First-principles data

Cd2Zn2Sn3GeO12 (R3) was studied in PBE, where its ΔE_mix vs. R3 CdZnSn2O6 and R3 CdZnGe2O6 equals 9.884 meV per atom.